Simulation summary

Within HSE06, the (110) surface of MgPtPdGe (F-43m) (8.8 Å film) is found to have a density of states within about 0.2 eV of the Fermi level of 0.287 states/eV per atom.
orthorhombic Zr₃FeN (Cmcm) was studied in r2SCAN+rVV10, where its density of states within about 0.2 eV of the Fermi level equals 0.600 states/eV per atom.
the tetragonal BaMn₂Ge₂ (100) surface (I4/mmm) (6.0 Å thick layer) was studied in PBEsol, where its density of states within about 0.2 eV of the Fermi level equals 0.596 states/eV per atom, its spin polarisation near the Fermi level equals 37.45 % and its largest spin moment on one atom equals 2.562 μB.
Within LDA, Nb8Au (I4/mmm) is found to have a density of states within about 0.2 eV of the Fermi level of 0.893 states/eV per atom.
Within HSE06, the rhombohedral Ti₃CrN₄ (11-20) surface (R-3m) (7.4 Å thick layer) is found to have a density of states within about 0.2 eV of the Fermi level of 0.191 states/eV per atom and a spin polarisation near the Fermi level of -7.23 %.
the rhombohedral V₃Mo₃Si₂ (10-10) surface (R32) (9.7 Å thick layer) was studied in PBEsol, where its density of states within about 0.2 eV of the Fermi level equals 0.891 states/eV per atom.
Within rMS-RPBEl, a slab model of the (001) surface of InSe (approx. thickness 9 Å, Pb instead of the outermost In) is found to have a density of states within about 0.2 eV of the Fermi level of 0.243 states/eV per atom.
Within HSE06, the tetragonal Au₂Zn₂In (100) surface (P4/mbm) (7.8 Å thick layer) is found to have a density of states within about 0.2 eV of the Fermi level of 0.280 states/eV per atom.
Within optB86b-vdW, the monoclinic InAuAs₂ (010) surface (C2/m) (7.4 Å thick layer) is found to have a density of states within about 0.2 eV of the Fermi level of 0.447 states/eV per atom.
Ta2Mo (C2/m) was studied in PBEsol, where its density of states within about 0.2 eV of the Fermi level equals 0.810 states/eV per atom.
The (100) surface of Zr2Co2Sn (P4/mbm) (10.6 Å film) was studied in HSEsol, where its density of states within about 0.2 eV of the Fermi level equals 0.476 states/eV per atom.
Within r2SCAN, the orthorhombic NbW₂ (100) surface (Cmmm) (8.0 Å thick layer) is found to have a density of states within about 0.2 eV of the Fermi level of 0.846 states/eV per atom.
rhombohedral Ba₄Zn₂In (R-3m) was studied in PBEsol+D3(BJ), where its density of states within about 0.2 eV of the Fermi level equals 0.936 states/eV per atom.
Within PBEsol, La2Pd6P (R-3m) is found to have a density of states within about 0.2 eV of the Fermi level of 0.557 states/eV per atom, a shear modulus (Hill average) of 33.74 GPa, a Young's modulus (Hill average) of 93.49 GPa, an elastic constant C11 of 180.0 GPa, an elastic constant C12 of 101.0 GPa and an elastic constant C13 of 118.9 GPa.
Within HSE06, the tetragonal In₂SbSe (110) surface (P4/mmm) (11.9 Å thick layer) (remark: doubtful) is found to have a density of states within about 0.2 eV of the Fermi level of 0.269 states/eV per atom.
A sheet of TaSn2PtSe8 (Pm) (1 layer) was studied in LDA, where its density of states within about 0.2 eV of the Fermi level equals 0.257 states/eV per atom.
Within PBEsol, the tetragonal Hf₄FeGa (110) surface (P4/mcc) (9.0 Å thick layer) is found to have a density of states within about 0.2 eV of the Fermi level of 0.904 states/eV per atom.
Within HSE06, the tetragonal Sc₂HfIn (110) surface (P4/mmm) (9.2 Å thick layer) is found to have a density of states within about 0.2 eV of the Fermi level of 0.701 states/eV per atom.
tetragonal Ca₄YSe₅ (I4/m) was studied in HSE06, where its density of states within about 0.2 eV of the Fermi level equals 0.218 states/eV per atom.
The (10-10) surface of MgAu2AgAl2 (P-3m1) (7.8 Å film) was studied in r2SCAN, where its density of states within about 0.2 eV of the Fermi level equals 0.228 states/eV per atom.
Within HSE06, the orthorhombic PtSbSe (100) surface (Pmn2₁) (10.2 Å thick layer) is found to have a density of states within about 0.2 eV of the Fermi level of 0.348 states/eV per atom.
Within LDA, the monoclinic Ca₄IrZn (001) surface (C2/c) (5.5 Å thick layer) is found to have a density of states within about 0.2 eV of the Fermi level of 0.687 states/eV per atom.
The (001) surface of Sc2Ta3C4 (C2/m) (20.6 Å film) was studied in r2SCAN+SOC, where its density of states within about 0.2 eV of the Fermi level equals 0.309 states/eV per atom.
the tetragonal MoNiCu₂ (110) surface (P4mm) (5.5 Å thick layer) was studied in MS-PBEl (remark: doubtful), where its density of states within about 0.2 eV of the Fermi level equals 0.958 states/eV per atom.
Within AM05, the hexagonal La₃Pt₂In₃ (10-10) surface (P-62m) (6.7 Å thick layer) (remark: doubtful) is found to have a density of states within about 0.2 eV of the Fermi level of 0.754 states/eV per atom.
Within r2SCAN+SOC, the (10-10) surface of Y2Pt4InAl (P-3m1) (11.5 Å film) is found to have a density of states within about 0.2 eV of the Fermi level of 0.508 states/eV per atom.
Within r2SCAN+rVV10, orthorhombic ScNiAl₂ (Cmcm) is found to have a density of states within about 0.2 eV of the Fermi level of 0.385 states/eV per atom.
the orthorhombic La₂HfZrPt₂ (001) surface (Ibam) (9.3 Å thick layer) was studied in r2SCAN+SOC, where its density of states within about 0.2 eV of the Fermi level equals 1.068 states/eV per atom.
Within r2SCAN, the (11-20) surface of Ba2N (R-3m) (7.9 Å film) is found to have a density of states within about 0.2 eV of the Fermi level of 0.396 states/eV per atom.
Within BEEF-vdW, the (101) surface of Mg4AgGa5 (P4/mmm) (8.9 Å film) is found to have a density of states within about 0.2 eV of the Fermi level of 0.409 states/eV per atom.
Within HSE06, the tetragonal Mn₄Co₃Ni (100) surface (I4/mmm) (4.0 Å thick layer) is found to have a density of states within about 0.2 eV of the Fermi level of 0.172 states/eV per atom and a largest spin moment on one atom of 3.959 μB.
Within HSE06, the cubic ScZrRuFe (110) surface (F-43m) (6.7 Å thick layer) is found to have a density of states within about 0.2 eV of the Fermi level of 0.403 states/eV per atom, a spin polarisation near the Fermi level of -3.17 % and a largest spin moment on one atom of 2.739 μB.